First-principles data

Cs3IrF6 (C2/m), neutral F interstitial, 30-atom cell, from the pure elements
functional: r2SCAN+D3(BJ)-ATM
remark: doubtful: it includes the strain energy of another functional's geometry
formation energy E_f: -2.34 eV

BrCl3CuFe (P1), neutral Br vacancy, pure-element reservoirs, 24-atom supercell
functional: PBEsol
formation energy E_f: 1.70 eV

CoMn2V3 (P4/mmm), neutral Mn-on-Co antisite, pure-element reservoirs, 24-atom supercell
functional: r2SCAN+rVV10
remark: doubtful: it includes the strain energy of another functional's geometry
formation energy E_f: -0.68 eV

NiAs-type nickel polonide, neutral Po self-interstitial, Ni-rich limit, 32-atom supercell
functional: r2SCAN+rVV10
formation energy E_f: 4.79 eV

Bi4As2S3 (P-3m1), neutral As-on-Bi antisite (3-fold site), 36-atom cell, from the pure elements
functional: LDA
remark: doubtful: it includes the strain energy of another functional's geometry
formation energy E_f: 0.81 eV

HfO7Si2V (C2), neutral He in an interstitial position, pure-element reservoirs, 33-atom supercell
functional: r2SCAN
formation energy E_f: 0.58 eV

AlAs2B2P (Imm2), neutral B-on-As antisite, pure-element reservoirs, 30-atom supercell
functional: HSE06
remark: doubtful: it includes the strain energy of another functional's geometry
formation energy E_f: 3.46 eV

Hg3Zn2SeTe4 (Imm2), neutral Se-on-Te antisite (site 4 of 4), 30-atom cell, from the pure elements
functional: SevenNet-l3i5 (machine-learned potential)
formation energy E_f: -0.18 eV

Sb3Zr5 (P6_3/mcm), neutral Zr vacancy (8-fold site), Zr-rich limit, 32-atom supercell
functional: r2SCAN-L
remark: doubtful: it includes the strain energy of another functional's geometry
formation energy E_f: 0.85 eV

MgY2S4 (Cmc21), neutral S interstitial, 42-atom cell, from the pure elements
functional: PBEsol
formation energy E_f: 1.24 eV

LiCNS (Pnma), neutral S vacancy, 32-atom cell, from the pure elements
functional: PBEsol
formation energy E_f: 1.35 eV

Ba2LiO6Os (Fm-3m), neutral Ba vacancy, pure-element reservoirs, 40-atom supercell
functional: r2SCAN
remark: doubtful: two programs disagree under PBEsol
formation energy E_f: 7.15 eV

Pd3Te4 (C2/m), neutral Pd vacancy (7-fold site), Pd-rich limit, 28-atom supercell
functional: HSE06
remark: doubtful: it includes the strain energy of another functional's geometry
formation energy E_f: 1.40 eV

BaPb2I6 (R-3m), neutral Ba vacancy, 36-atom cell, from the pure elements
functional: rVV10
formation energy E_f: 7.06 eV

HgMgS2 (I-42d), neutral Hg vacancy, pure-element reservoirs, 40-atom supercell
functional: HSE06
remark: doubtful: it includes the strain energy of another functional's geometry
formation energy E_f: 4.26 eV

Mg3La2Zn3 (R3m), neutral La-on-Mg antisite (next to 4 La, 4 Mg and 6 Zn), 32-atom cell, from the pure elements
functional: r2SCAN
formation energy E_f: 1.06 eV

BaBrCl (Pnma), neutral Cl-on-Br antisite, pure-element reservoirs, 24-atom supercell
functional: r2SCAN
formation energy E_f: -0.44 eV

Ta6PtSn (Pm-3), neutral Pt-on-Sn antisite, 32-atom cell, from the pure elements
functional: r2SCAN
formation energy E_f: -2.03 eV

NbVW2 (F-43m), neutral vanadium vacancy, pure-element reservoirs, 32-atom supercell
functional: HSE06
remark: doubtful: it includes the strain energy of another functional's geometry
formation energy E_f: 3.63 eV

Ga5Rh2 (P-1), neutral Rh vacancy, Ga-rich limit, 28-atom supercell
functional: HSE06
remark: doubtful: it includes the strain energy of another functional's geometry
formation energy E_f: 0.54 eV

MgTi2Zr3 (P4/mmm), neutral Ti vacancy, pure-element reservoirs, 24-atom supercell
functional: PBEsol
formation energy E_f: 2.10 eV

MoS8Ta2W (P3m1), neutral S-on-W antisite, pure-element reservoirs, 48-atom supercell
functional: PET-OMAD-S (machine-learned potential)
remark: doubtful: it includes the strain energy of another functional's geometry
formation energy E_f: 5.61 eV

Heusler Au2InZr (Fm-3m), neutral O in an interstitial position, pure-element reservoirs, 32-atom supercell
functional: N12
remark: doubtful: it includes the strain energy of another functional's geometry
formation energy E_f: -0.83 eV

Al4AsGa2N5 (Cm), neutral Al-on-Ga antisite (next to 4 N), pure-element reservoirs, 24-atom supercell
functional: r2SCAN
formation energy E_f: -1.77 eV